Cd2SiF8 [C2/m, monoclinic] | PBEsol | calculated energy gap: 3.81 eV
CaPd4In2, (100) slab, about 12 Å thick, orientation given in the ordered crystal's axes, with barium in place of the outermost calcium | HSE06 | calculated energy gap: 0.00 eV
TaGa2Al, (100) slab, thickness ≈ 11 Å, indexed as {110} in the underlying tetragonal cell, In substituted for the outermost Al | PBEsol | calculated energy gap: 0.00 eV
Y2PdCuAl4(010) slab [Amm2, orthorhombic], 10.6 Å thick | HSE06 | calculated energy gap: 0.00 eV
YHf4Ru5 [P4/mmm] | HSE03 | calculated energy gap: 0.00 eV
Co3PdNi2 [P4/mmm], (101) surface, 4.9 Å film | PBEsol+DMFT | calculated energy gap: 0.00 eV
Ca2OCl2 [P-3m1, trigonal] | HSE06+D3 | calculated energy gap: 5.80 eV
ScZr2Fe [Pnma, orthorhombic] | HSE06 | calculated energy gap: 0.00 eV